Calculated properties

product complex of the gas-phase protolysis TaH2Cp2I + HI → TaHCp2I2 + H2, 2S+1 = 1 | ωB97M-V//ωB97X-D3(BJ) (remark: not checked against measurements) | enthalpy change from the free reactants at 298 K -70.5 kJ mol⁻¹
cubic nickel monoaluminide (space group #221), Nb randomly substituted for Al, 12% Al-site defects, equivalent to 6.1 in every 100 lattice sites, spins initialized ferromagnetically | r2SCAN on PBEsol geometries (remark: some moments ended antiparallel, which may not be the lowest order; this functional tends to overestimate metals' moments) | magnetic moment magnitude averaged over atoms 0.01 Bohr magnetons | largest local magnetic moment magnitude 0.58 Bohr magnetons
H-terminated Ge(111) (one H per top Ge atom) with 0.8 HF per nm² adsorbed, removal of one surface atom as GeF(g), cell area 1.25 nm² | r2SCAN+rVV10 (remark: not checked against measurements; a rebuilt layer, which a real surface needn't reach; an upper bound) | removal energy at the easiest site found, with any ligands taken from the surface 5.14 eV
initially pristine α-Al2O3(0001) after substitution of 2 F for each of 10.2 O atoms per nm², cell area 1.37 nm² | r2SCAN+rVV10 (remark: a rebuilt layer, which a real surface needn't reach) | E_LUMO − E_vac for the upper half of the slab -2.72 eV
monoclinic P21/c Hf0.5Zr0.5O2 (001) film sandwiched between short-circuited Rh(110) electrodes, 8 cation planes thick, ordered alloy, clamped to the polar phase's lattice, twofold axis a along the polar phase's long axis, fcc Rh strained to fit the film, abrupt single-domain model, at the wider of its two interfaces | r2SCAN+rVV10 (remark: not checked against measurements) | out-of-plane separation Δz between the film's outermost cations and the electrode's terminating plane 2.63 angstrom | intralayer buckling of the electrode's 1st layer 0.17 angstrom | areal charge density σ of the nearer electrode half from Bader analysis 0.06 e/nm² | average Bader charge per O atom in the film's outermost O layer -1.20 e | greatest out-of-plane protrusion of the film's O atoms past its interfacial cation layer 1.07 angstrom
CH3I adsorbate on Pt(111) | rev-vdW-DF2 | adsorption-induced change in zero-point energy 0.02 eV | q_Bader(ads) 0.35 e | work-function difference between the surface with and without the adsorbate, one adsorbate per 1.29 nm² -0.94 eV | highest harmonic vibrational frequency of the adsorbate 3098 cm^-1
Si diffusion along the Σ3 (110) twist grain boundary in bcc Mo | DFT-r2SCAN (remark: this method missed its lab check) | energy barrier for migration along [1-12] of the pair formed by Si on a Mo site and a Mo vacancy 1.39 eV | energy barrier for migration along [1-1-1] of the pair formed by Si on a Mo site and a Mo vacancy 1.39 eV | Si interstitial/interstitialcy migration energy, [1-12] direction 1.27 eV | Si interstitial/interstitialcy migration energy, [1-1-1] direction 1.74 eV
hafnium(IV) oxide, recoil event initiated on the oxygen sublattice, 192-atom monoclinic baddeleyite cell at 0 K, a < b < c setting, β = 99°, one event with 27.1 eV transferred to an atom bound to 3 Hf, knocked approximately 3° away from [100] and 34° away from a bonded neighbour, with the O atom 2.8 Å ahead lying 1.1 Å off the initial line of flight | r2SCAN molecular dynamics | PKA displacement at t = 27.69 fs 3.30 angstrom | PKA displacement at t = 42.15 fs 3.81 angstrom | PKA displacement at t = 62.41 fs 4.11 angstrom | PKA displacement at t = 93.14 fs 4.03 angstrom | PKA displacement at t = 138.98 fs 4.12 angstrom | PKA displacement at t = 208.72 fs 4.65 angstrom
reaction Ru(C6H6)(chd)* → Ru(cyclo[CH2CHCHCHCHCH])(C6H6)* + H* on Al-terminated RuAl(100) precovered with 6.2 CH3 per nm², 1.61 nm² cell, chd: 1,3-cyclohexadiene | optB88-vdW//rev-vdW-DF2 (remark: the same calculation in rev-vdW-DF2 missed its lab check on clean surfaces' barriers; any barrier to entering the layer is left out) | E_TS − E(gas-phase reactant) -0.15 eV
hexagonal La2O3 (space group P-3m1), Ge on La's site next to N on O's site, charge +3, spin 1/2, on the O site with 4 La at a mean 2.39 Å, about C1 symmetry, nucleus: La with 6 O at 2.29 to 2.76 Å and 1 N at 2.71 Å, 2.71 Å from the atom with the most spin | PBEsol on HSE06 geometries | spin density integrated over the atom's Voronoi cell 0.006 electrons
nitrided GeO2 film on the Ge(001) substrate, added P atom (bonded to 3 O at 1.60 to 1.64 Å; 5.1 Å into the amorphous GeO2 from the interface) at a Ge dangling bond (backed by three O) with P in place of the Ge (charge 0; 5.1 Å into the amorphous GeO2 from the interface) in a stack | r2SCAN ΔSCF on HSE06 geometries (remark: atoms' shifts narrowly missed their lab check; one small model of the interface) | P 2p3/2 peak position in binding energy (zero at the Ge VBM, one-point experimental calibration) 132.10 eV
excess In atom in non-crystalline Ni50Ta50, seeded in the largest open-volume sites and relaxed, site-averaged | DFT-r2SCAN (remark: not checked against measurements; a learned potential made the glass) | solution energy with bulk indium as the reference state 1.10 eV | insertion energy at the transition state of the easiest hop, with respect to bulk In 2.90 eV
α-cristobalite SiO2(101) at a hydroxyl coverage of 4.9 nm⁻² (one OH per silanol Si), reaction O-SnMe3* + H2O → O-SnMe2(OH)* + CH4 (co-reactant's ligand exchange; following O-H* + SnMe4 → O-SnMe3* + CH4; the grafted Sn is bonded to one O of the surface), simulation cell of area 1.63 nm² | r2SCAN+rVV10 | change in zero-point energy from the adsorbed initial state to the transition state -0.16 eV | vibrational zero-point contribution to the saddle-point energy relative to the reactants at infinite separation -0.03 eV | zero-point vibrational energy (ZPVE) correction to the adsorption energy prior to reaction 0.13 eV | ZPE correction to the reaction energy from separated reactants to separated products 0.04 eV
cubic boron monoarsenide (space group #216), [111] compression with full transverse and shear relaxation | RPBE (remark: not checked against measurements) | first-peak true compressive stress of the perfect crystal 79.0 GPa | compressive engineering strain at peak stress 22 %
hydroxylated bixbyite In2O3(111), with 3.4 bridging OH per nm², reaction O-H* + AlCl3 → O-AlCl2* + HCl (first ligand exchange), 1.78 nm² cell | r2SCAN+rVV10 | d_Al-O (new bond, final state) 1.71 angstrom
a shorted capacitor of polar (Pca21) Hf0.5Zr0.5O2 (001) on Ti-ended TiN(111) and under Au(111), 8 cation planes thick, ordered alloy, rock-salt TiN and fcc Au strained to fit the film, abrupt single-domain model, polarization counted from cubic fluorite, at the bottom electrode | PBEsol with a finer k-mesh on r2SCAN+rVV10 geometries (remark: the same calculation in r2SCAN+rVV10 missed its lab check; an electrode reconstructed; includes any change in the interface's bonding) | change in the interfacial barrier E_C − E_F on ferroelectric switching (P away from minus toward the electrode) 0.79 eV
wurtzite AlN (space group P63mc), Sb on N's site, charge +1, spin 1/2, about C3v symmetry, nucleus: Al with 4 N at 1.85 to 1.95 Å and 1 Al at 2.61 Å, 4.73 Å from the atom with the most spin, mean of 3 alike | DFT-HSE06 (remark: the isotropic part lacks core polarization) | isotropic component of the aluminum-27 hyperfine interaction 7.95 MHz | ²⁷Al dipolar hyperfine coupling b (A_∥ = a_iso + 2b) 1.57 MHz
monoclinic indium gallium zinc oxide (space group #10), F_i-Li_Zn pair, Ga and Zn ordered in rows, charge +1, spin 3/2, about C1 symmetry, nucleus: O with 2 Ga at 1.85 to 2.10 Å, 3.9 Å from the atom with the most spin | DFT-HSE06 | Fermi contact hyperfine coupling a_iso of ¹⁷O -16.4 MHz | anisotropic ¹⁷O hyperfine coupling constant b (A∥ = a + 2b) -32.5 MHz | ¹⁷O NQCC -9.39 MHz | EFG asymmetry parameter η 0.29 | spin density integrated over the atom's Voronoi cell 0.614 electrons | l = 0 projected spin population in the atom's PAW sphere 0.011 electrons
zinc-blende ZnS (space group #216), S_Zn defect, trigonal C_3v center, charge q = 0 | DFT-r2SCAN (remark: the structure may be metastable in r2SCAN; the structure changed as it relaxed; may depend on the cell's size and k-points) | average distance between the defect S atom and 3 neighboring S atoms 2.343 angstrom | total spin magnetic moment 0 Bohr magnetons
Ta diffusion along the coincidence interface of Ru(0001) with Si-terminated 3C-SiC(111), matched at 4:3 surface cells, rotated by 30°, SiC strained by 1.4% and 1.4% | DFT-PBEsol (remark: the same calculation in r2SCAN missed its lab check; an idealized interface) | E_segr vs the solute in its ground-state site in bulk Ru (<0 = bound) -0.95 eV
diffusion of the substitutional Si–V_Al complex along the [1-10]-axis Σ3 (112) symmetric tilt grain boundary of IrAl (CsCl type) | RPBE (remark: not checked against measurements) | migration barrier along [1-10] 1.84 eV | migration barrier along [11-1] 2.47 eV | minimum migration barrier over directions, relative to the bulk value -0.48 eV | migration barrier in the easiest direction minus the bulk's, plus the segregation energy -0.39 eV
free-standing (111) slab of polar orthorhombic (Pca21) ZrO2 with 5 cation layers, P ∥ c, 1 HCl(ads) per face, 46 Å² cell | r2SCAN+rVV10 (remark: not checked against measurements; it may have no barrier to the lower form; only metastable) | (d_1,2 − d_bulk)/d_bulk for cation planes numbered from the +P face -1.4 % | (d_2,3 − d_bulk)/d_bulk for cation planes numbered from the +P face 0.9 % | (d_4,5 − d_bulk)/d_bulk for cation planes numbered from the +P face 0.3 %
polar orthorhombic (Pca21) Hf0.5Zr0.5O2 with Ca on 6.25% of the cation sites and compensating vacancies on 3.12% of the O sites, 0% biaxial strain relative to the polar phase's (001) plane, lowest-energy orientation for this phase, one Hf15Zr15Ca2O62 SQS cell | HSE06 on r2SCAN+rVV10 geometries (remark: not checked against measurements) | calculated VBM–CBM gap (counting any defect levels) 5.09 eV
Ta at the symmetric Σ9 (114)[1-10] tilt GB in Cu (fcc), substitutional (Cu replaced), solute loading 0.92 atoms per nm² | PBEsol + Landauer transport (remark: the same calculation in r2SCAN missed its lab check on pure metals' clean boundaries; a lower structure may exist; may not be converged) | impurity-induced excess boundary resistance (resistance × area) 0.205 fΩ m² | specific resistance (resistance × area) 0.323 fΩ m² | average electron reflection coefficient 26.8 % | Landauer conductance per unit cross-sectional area 0.8308 ×10¹⁵ S/m²